r2SCAN run on amorphous phase of In-Ga-Zn-O with 2:1:1 cation stoichiometry, O atom (neighbours Ga at 1.90 Å (which has 4 O), In at 2.06 Å (4 O), In at 2.14 Å (6 O); 2.94 Å from the defect) at an O vacancy holding one H (charge +1; as H on metal; the missing O was bonded to 1 In, 1 Ga and 1 Zn; nearest metals Ga at 1.8 Å, In at 2.3 Å, Zn at 2.6 Å, Ga at 3.3 Å and Zn at 3.5 Å) (remark: not checked against measurements; a learned potential made the glass; without the cell's charged background, about 0.2 eV higher per unit of positive charge; with the core hole its sign may differ) finished: initial-state O 1s binding-energy shift (relative to its element's mean in the defect-free film) = 0.11 eV, initial-state O 1s binding-energy shift (relative to the same atom without the defect) = 0.39 eV
r²SCAN-D4/SMD//B3LYP-D4 with no outer waters and a literature proton hydration energy run on the aqueous equilibrium [TiO(H3PO4)(H2O)4]²⁺ ⇌ [TiO(H2PO4)(H2O)4]⁺ + H⁺, ligand, in any protonation state: phosphate (remark: the same calculation in ωB97M-V/SMD missed its lab check; the method's mean absolute error on like measurements is 4.0 log units) finished: pKa at 25 °C = -6.8
PBE0-D3(BJ) run on gas-phase reaction Nb(NtBu)(NEtMe)3 → Nb(NtBu)(NEtMe)2 + NEtMe finished: Nb-N distance to the leaving ligand in the reactant = 2.000 Å, total Wiberg-Mayer bond order to the leaving ligand = 0.91, relaxed force constant of the bond that breaks = 298 N/m, Bader charge on the leaving ligand in the reactant = -0.53 e, electronic dissociation energy to unrelaxed fragments = 381 kJ/mol
ωB97X-D3(BJ) run on gaseous Ga(vinyl)2, name: divinylgallium finished: Hirshfeld charge on the Ga atom = 0.35 e, Hirshfeld charge on each vinyl ligand = -0.18 e, Hirshfeld spin population on the Ga atom = 0.73, Hirshfeld spin population on each vinyl ligand = 0.13
r2SCAN run on Al2Pt (Fm-3m), fluorite structure, uniaxial tension along [110], all other stress components relaxed (remark: past the first instability in r2SCAN) finished: shortest Pt-Al distance (among the unstrained crystal's neighbours, at the highest stress) = 2.5 Å, longest Pt-Al distance (among the unstrained crystal's neighbours, at the highest stress) = 2.87 Å, shortest Al-Al distance (among the unstrained crystal's neighbours, at the highest stress) = 2.68 Å, longest Al-Al distance (among the unstrained crystal's neighbours, at the highest stress) = 3.21 Å
r2SCAN run on amorphous InGaZnO4, Ga atom (neighbours O at 1.84, 1.84 and 1.94 Å; H at 1.54 Å; nearest metal Ga at 3.04 Å; 1.54 Å from the defect) at an O vacancy holding two H (charge 0; as two H on metals; the missing O was bonded to 2 In and 1 Ga; nearest metals In at 2.0 Å, Ga at 2.0 Å, In at 2.9 Å, Ga at 3.6 Å and Ga at 3.9 Å) (remark: such values missed their lab check; a learned potential made the glass; includes a lasting rearrangement of the glass) finished: quadrupole coupling C_Q of ⁷¹Ga = -25.9 MHz, field-gradient asymmetry η = 0.53
transition-state theory on RPBE with r²SCAN+rVV10's prefactor run on single W adatom on one pseudomorphic layer of Pd grown on Ru(0001) (remark: not checked against measurements; functionals disagree on its spin; the added element's arrangement is assumed; the prefactor is assumed, and may be tenfold off) finished: rate per path of exchange with a surface atom (25 °C) = 9900 s⁻¹, rate per path of exchange with a surface atom (100 °C) = 460000 s⁻¹, rate per path of exchange with a surface atom (250 °C) = 3.6e+07 s⁻¹, rate per path of exchange with a surface atom (400 °C) = 4.1e+08 s⁻¹
r2SCAN run on amorphous phase of In-Ga-Zn-O with 2:3:1 cation stoichiometry, O atom (bonded to 1 In and 3 Ga; 2.46 Å from the defect) at interstitial H (charge +1; as a hydroxyl; nearest metals Ga at 2.4 Å, Ga at 2.5 Å, Ga at 2.8 Å, Ga at 2.8 Å and In at 3.2 Å) (remark: not checked against measurements; a learned potential made the glass; without the cell's charged background, about 0.2 eV higher per unit of positive charge; with the core hole its sign may differ) finished: initial-state O 1s binding-energy shift (relative to its element's mean in the defect-free film) = 0.64 eV, initial-state O 1s binding-energy shift (relative to the same atom without the defect) = 0.17 eV
PBE0-D3(BJ)//ωB97X-D3(BJ) run on reaction Si2H5(g) + e⁻ → SiH2⁻(g) + SiH3(g) (remark: not checked against measurements) finished: thermochemical threshold energy at 0 K = 1.36 eV
HSE06 (partly with r²SCAN force constants) + T-matrix and Boltzmann transport run on wurtzite BeO (P63mc), N on O's site, charge -1, no free-carrier scattering, 1e20 defects/cm³, averaged over directions (remark: the same calculation in r2SCAN missed its lab check on dopants that give free carriers; the defect's scattering is probably a little low; the change in the bonds probably reaches beyond the atoms calculated) finished: lattice thermal conductivity at 300 K (with only the defect's force-constant change) = 322 W/(m K)
binary-encounter-Bethe (BEB) theory on Hartree-Fock orbitals with an ωB97M-V threshold run on gaseous B(vinyl)Cl2, name: dichloro(vinyl)borane (remark: not checked against measurements) finished: peak total electron-impact ionization cross section = 12.2 Å², electron energy at the peak of the ionization cross section = 73 eV
rev-vdW-DF2 on r²SCAN+rVV10 geometries run on MgSiO3 with an amorphous structure, one H2 molecule, energetically preferred site in one glass model, centered 2.45 Å from the nearest atom of the unperturbed network, closest approach H–Mg at 2.43 Å (remark: not checked against measurements; a learned potential made the glass) finished: solution energy (from the free gas, negative if bound) = -0.08 eV
r2SCAN run on Si-doped ZnO (P63mc, 2.08% of Zn sites substituted, 8.8×10²⁰ cm⁻³), neutral dopants arranged periodically, fixed undoped r2SCAN cell, without spin-orbit interaction (remark: not checked against measurements) finished: Fermi level above the conduction band edge = 1.459 eV
r²SCAN ΔSCF on r²SCAN+rVV10 geometries run on bare AlN (10-10) substrate, surface Al atom (bonded to 3 N, and to Cl of the adsorbate; level with the adsorbate-free surface's top heavy atom; Al-N 1.79 to 1.92 Å, Al-adsorbate Cl 2.51 Å) beside reacted AlCl3 (split into AlCl2 (on Al and N) and Cl (on Al)), 1.08 nm⁻² coverage (remark: its lab check passed, but had no case like this; its calibration, in a metal, may not carry over; other products may be lower) finished: core-level Al 2p3/2 binding energy (from the vacuum level of the adsorbate-free surface, calibrated to one measured line) = 78.27 eV
optB88-vdW//rev-vdW-DF2 run on CH3NHC* ⟶ CH2NHC* + H* at the Ni-terminated (100) facet of δ-phase Ni2Si (lattice constants b < a < c) (remark: the same calculation in rev-vdW-DF2 missed its lab check) finished: activation barrier from the adsorbed reactant = 1.07 eV
ωB97X-D3(BJ) run on gaseous Hf(NMe2)3(NEtMe)⁻, doublet, anion of: tris(dimethylamido)(ethylmethylamido)hafnium (remark: the ion is at best metastable) finished: zero-point energy = 9.589 eV
rev-vdW-DF2 run on F on Se's site in free-standing monolayer GaSe (remark: such values missed their lab check) finished: transition level above valence band (+1/0) = 1.06 eV, transition level below conduction band (+1/0) = 0.80 eV, transition level relative to the vacuum level (+1/0) = -4.96 eV, transition level above valence band (0/-1) = 1.42 eV, transition level below conduction band (0/-1) = 0.44 eV, transition level relative to the vacuum level (0/-1) = -4.60 eV
PBE0-D3(BJ) run on gas-phase reaction SbEt3 + HF → SbEt2F + C2H6 (remark: not checked against measurements; the barrier from the reactants' complex may be much higher) finished: activation enthalpy at 298 K (one step, from separated reactants) = 119.6 kJ/mol, activation entropy at 298 K and 1 bar (one step, from separated reactants) = -137 J/(mol K)
RPBE//rev-vdW-DF2 run on the reaction cyclo[CCHCH2CH2CHCH]* → cyclo[CCHCH2CHCHCH]* + H* on Co(0001) finished: activation barrier from the adsorbed reactant = 0.45 eV
r²SCAN with semicore states run on amorphous phase of In-Ga-Zn-O with 1:2:1 cation stoichiometry, Ga atom (bonded to 4 O at 1.82 to 1.89 Å) (the higher in coupling of 2 such), pristine, quenched model 2 (remark: such values missed their lab check; a learned potential made the glass) finished: quadrupole coupling C_Q of ⁷¹Ga = 21.9 MHz
ωB97M-V//ωB97X-D3(BJ) run on reaction HOBr(g) → OH(g) + Br(g) (remark: not checked against measurements) finished: bond dissociation energy at 0 K = 2.03 eV
r²SCAN-D4//ωB97X-D3(BJ) run on the gas-phase dissociation Hf(CF3)(OMe)3 → Hf(OMe)3 + CF3 (remark: not checked against measurements) finished: bond dissociation energy at 0 K = 3.28 eV
TASK run on PtLa (Cmcm) (remark: not checked against measurements) finished: Fermi surface area summed over both spins = 27.9 Å⁻², mean Fermi velocity = 6.71 ×10⁵ m/s, density of states at the Fermi level = 0.711 states/(eV atom)
optB88-vdW//rev-vdW-DF2 run on Si2Cl6 on Ni/Si-terminated NiSi(111) (remark: the same calculation in rev-vdW-DF2 missed its lab check on binding energies) finished: harmonic free energy of adsorption at 10 Pa (200 °C) = 0.60 eV, harmonic free energy of adsorption at 10 Pa (300 °C) = 0.86 eV, harmonic free energy of adsorption at 10 Pa (400 °C) = 1.11 eV